Calculated properties

## low-cristobalite SiO₂(101) carrying 4.9 single (Q³) SiOH groups per 100 Å², reaction O-Pd(acac)* + H2 → O-PdH* + Hacac (co-reactant's ligand exchange; following O-H* + Pd(acac)2 → O-Pd(acac)* + Hacac; the grafted Pd is bonded to one O and one OH of the surface), lateral cell size 1.63 nm²
rev-vdW-DF2//r²SCAN+rVV10 results
remark: r2SCAN+rVV10 missed its lab check on barriers
activation barrier (from the adsorbed state): 1.09 eV
transition-state energy (relative to the separated reactants): 1.01 eV
reverse barrier (from the adsorbed products): 0.80 eV
overall barrier (largest rise from any state to a later one, desorption included): 1.22 eV